First-principles data

formula & system & functional & remark & vacancy–Zr NN distance in the optimized structure [Å] & vacancy–Si NN distance in the optimized structure [Å] & vacancy–O NN distance in the optimized structure [Å] & distance of the migrated O to its nearest W in the relaxed structure [Å] & distance of the migrated O to its nearest Si in the relaxed structure [Å] \\
\hline
slab of Pca2_1 ZrO2(001) in contact on both sides with the Si face of short-circuited WSi2(001) electrodes & 8 cation planes thick, tetragonal WSi2 strained to fit the film, abrupt single-domain model, polarization counted from cubic fluorite, polarized from bottom to top, with one O moved from the film's outermost layer into the electrode at the top interface, one per 53 Å², neutral cell & r2SCAN+rVV10 & not checked against measurements & 1.87 & 2.73 & 1.92 & 2.15 & 1.80 \\